Compound	Symmetry	System	Theory	Remark	Result
B2 NiGa	-	(111) face, terminated by half a plane of Ga, with Ni beneath	r2SCAN	-	surface energy σ 1.6 J/m²
Pb2Mn3O8	C2/m	-	r2SCAN+U+rVV10	-	ΔE_f -1.7 eV atom⁻¹
ZnIn2SnP4	I-42m	(001) face, terminated by half a plane of ZnSn, with 2 P beneath	r2SCAN	-	γ_avg 0.96 J/m²; position of filled surface states above the valence band edge 0.19 eV; isotropic part of the mean tensile surface stress 1.3 N/m
In3AlO6	R-3	Sm on In's site, in the growth that favours it most	r2SCAN with HSE06 band edges	-	formation energy E_f of the defect with charge 0 for a Fermi level at the top of the valence band 0.92 eV
LiRh	P-6m2	(10-10) surface, ending in Li over Rh	r2SCAN	-	work function Φ 3.5 eV
LaCuOSe	P4/nmm	Mg on La's site	r2SCAN with HSE06 band edges	-	acceptor ionization energy (1-/0) 0.04 eV; (1-/0) charge transition level below the CBM 2.68 eV
periclase (MgO)	-	H_i–Al_Mg	HSE06	-	pair binding energy (positive = bound) for Al_Mg^{1+} + H_i^{1+} → (Al_Mg-H_i)^{2+} -0.32 eV; pair binding energy (positive = bound) for Al_Mg^{1+} + H_i^{1-} → (Al_Mg-H_i)^{0} 0.71 eV
InSbO4	P21/c	O vacancy, site 4e at 0.17 0.17 0.37	r2SCAN with HSE06 band edges	further charges may be stable	no-phonon line energy for hole trapping by the defect in charge state +1 1.97 eV; E_rel (h⁺ capture at q = +1) 1.04 eV; ⟨ħω⟩ (h⁺ capture, initial q = +1) 49 meV; lower bound on the HR factor for hole capture at charge +1 21.1; classical barrier for nonradiative hole capture in charge state +1 0.21 eV; photoluminescence peak energy for radiative recombination of a valence-band hole with the defect in charge state +1 0.93 eV
Nb5Se4	I4/m	(110) surface, ending in Se over Nb	r2SCAN	-	half the trace of the surface stress tensor (tensile positive) -0.9 N/m
ordered Cd0.5Zn0.5Te	R3m	Li_Zn center, in the growth that favours it most	r2SCAN+rVV10 with HSE06 band edges	-	formation energy E_f of the defect with charge 0 for a Fermi level at the top of the valence band 0.69 eV; formation energy E_f of the defect with charge -1 for a Fermi level at the top of the valence band 0.75 eV
alpha-BeCl2	Ibam	Cl vacancy	r2SCAN+rVV10 with HSE06 band edges	-	number of unpaired electrons (q = +1) 0.00; number of unpaired electrons (q = 0) 1; number of unpaired electrons (q = -1) 0.00
ordered WSe0.5S1.5	Pm	Eu_W center, site 1a at 0 0 0	r2SCAN+rVV10 with HSE06 band edges	-	acceptor ionization energy (1-/0) 0.18 eV; (1-/0) charge transition level below the CBM 1.36 eV; (2-/1-) charge transition level above the VBM 0.69 eV; (2-/1-) charge transition level below the CBM 0.85 eV; (3-/2-) charge transition level above the VBM 1.53 eV; (3-/2-) charge transition level below the CBM 0.00 eV
Mn3Fe4V6O24	P-1	(01-1) face, O-terminated, with half a plane of Mn2O2 and VO2 beneath	r2SCAN+U	-	half the trace of the surface stress tensor (tensile positive) 2.6 N/m
InAlO3	P6_3/mmc	V_In center, in the growth that favours it most	r2SCAN with HSE06 band edges	-	formation energy E_f of the defect with charge +1 for a Fermi level at the top of the valence band 5.50 eV; formation energy E_f of the defect with charge -2 for a Fermi level at the top of the valence band 9.11 eV; formation energy E_f of the defect with charge -3 for a Fermi level at the top of the valence band 11.42 eV
Y4Fe3B6	C2/m	neutral V_B center, site 4h at 0 0.17 0.5, B-rich	r2SCAN	-	ΔE_f 2.9 eV
TiRuSi	Ima2	(101) surface, ending in RuSi over TiRu and, on the other side, ending in TiSi2 over Ti	r2SCAN	-	γ_avg 2.22 J/m²; isotropic part of the mean tensile surface stress 1.7 N/m
beta-PbO	-	V_Pb center, in the growth that favours it most	r2SCAN+rVV10 with HSE06 band edges	-	energy of defect formation with the Fermi level at the gap centre 1.60 eV
LiNb3O8	Cmcm	V_Li center, in the growth that favours it most	r2SCAN with HSE06 band edges	further charges may be stable	energy of defect formation with the Fermi level at the gap centre 1.56 eV
V0.5Fe0.5	Im-3m	configurationally random alloy	r2SCAN	-	mean nearest-neighbour V–V distance 2.54 Å; average first-neighbour V–Fe interatomic distance 2.51 Å; mean nearest-neighbour Fe–Fe distance 2.51 Å
zircon-type ScPO4	-	S_O center, in the growth that favours it most	r2SCAN with HSE06 band edges	further charges may be stable	energy of defect formation with the Fermi level at the gap centre 2.35 eV
BaCa2(CO3)2F2	Cmcm	(110) face, O-terminated, with C beneath, from the bulk band edges	r2SCAN	-	IP 6.1 eV
Al2Te5	Cmc2_1	-	r2SCAN+rVV10	-	1L electron affinity 3.58 eV; monolayer thickness t (top to bottom atomic plane) 4.10 Å; bulk interlayer spacing 6.91 Å; shortest interlayer contact 3.87 Å
Na2CaP2S6·8H2O	C2/c	F_O center, site 8f at 0.01 0.04 0.65	r2SCAN+rVV10 with HSE06 band edges	-	no-phonon line energy for hole trapping by the defect in charge state 0 2.62 eV; E_rel (h⁺ capture at q = 0) 1.38 eV; ⟨ħω⟩ (h⁺ capture, initial q = 0) 55 meV; lower bound on the HR factor for hole capture at charge 0 25.1; classical barrier for nonradiative hole capture in charge state 0 0.28 eV; photoluminescence peak energy for radiative recombination of a valence-band hole with the defect in charge state 0 1.23 eV
Cu4TiSe4	I-42m	(112) face, Ti-terminated, with 4 Se beneath, from the bulk band edges	HSE06	-	IP 4.5 eV